{"formula": "TeSe3O8", "sg": "Pm", "xc": "rev-vdW-DF2", "median energy of optical excitations [eV]": 6.099}